Calculated properties

r2SCAN+SOC predicts that PdGeO4 in C2/m has an electrical conductivity per relaxation time σ/τ of the undoped material in its most conductive direction at 900 K of 0.00040 ×10¹⁸ per Ω m s, an undoped electrical conductivity normalised by relaxation time τ (second principal axis, 900 K) of 0.00015 ×10¹⁸ per Ω m s and a lowest principal conductivity over scattering time at 900 K without doping of 4.1e-05 ×10¹⁸ per Ω m s.
r2SCAN+rVV10 predicts that TlV3O6(SeO3)2 in P63 has a vibrational free energy at 50 K of 72 meV per atom, a vibrational free energy at 100 K of 70 meV per atom, a vibrational free energy at 200 K of 59 meV per atom, a vibrational free energy at 298 K of 41 meV per atom, a vibrational free energy at 600 K of -48 meV per atom and a vibrational free energy at 1000 K of -221 meV per atom.
HSE06+SOC predicts that free carriers (electrons) in Ir4LaB4 in P4_2/n has a Seebeck coefficient S at T = 600 K and doping concentration 1e+18 cm⁻³ of 8 uV/K, a Seebeck coefficient S at T = 600 K and doping concentration 1e+19 cm⁻³ of 8 uV/K, a Seebeck coefficient S at T = 600 K and doping concentration 1e+20 cm⁻³ of 9 uV/K and a Seebeck coefficient S at T = 600 K and doping concentration 1e+21 cm⁻³ of 11 uV/K.
HSE06+SOC gives hole transport in Ca2SrTe3 in Immm a Seebeck coefficient S at T = 300 K and doping concentration 1e+18 cm⁻³ of 451 uV/K, a Seebeck coefficient S at T = 300 K and doping concentration 1e+19 cm⁻³ of 259 uV/K, a Seebeck coefficient S at T = 300 K and doping concentration 1e+20 cm⁻³ of 96 uV/K and a Seebeck coefficient S at T = 300 K and doping concentration 1e+21 cm⁻³ of 25 uV/K.
HSE06+SOC predicts that free carriers (electrons) in Cd5Te4S in R3m has a Seebeck coefficient S at T = 300 K and doping concentration 1e+18 cm⁻³ of -233 uV/K, a Seebeck coefficient S at T = 300 K and doping concentration 1e+19 cm⁻³ of -84 uV/K and a Seebeck coefficient S at T = 300 K and doping concentration 1e+20 cm⁻³ of -22 uV/K.
HSE06+SOC gives rock-salt SnTe in Fm-3m an undoped conductivity σ divided by scattering time τ at 300 K of 0.42 ×10¹⁸ per Ω m s, an undoped conductivity σ divided by scattering time τ at 600 K of 2.3 ×10¹⁸ per Ω m s and an undoped conductivity σ divided by scattering time τ at 900 K of 6.2 ×10¹⁸ per Ω m s.
DFT (r2SCAN) predicts that BeZnSe2 in Cm has a dominant Raman mode frequency of 185 1/cm, a percent area of the most intense Raman band of 29, an absolute Raman scattering efficiency of the strongest line of 160 ×10⁻⁹ per cm per sr, a Raman scattering efficiency dS/dΩ summed over all modes of 550 ×10⁻⁹ per cm per sr and a mean ε_∞ of 5.99.
r2SCAN+SOC gives holes in Ca6SnO8 in Fm-3m a maximum S²σ/τ at 300 K of 35 ×10¹⁰ W/(m K² s), a maximum S²σ/τ at 600 K of 53 ×10¹⁰ W/(m K² s) and a maximum S²σ/τ at 900 K of 51 ×10¹⁰ W/(m K² s).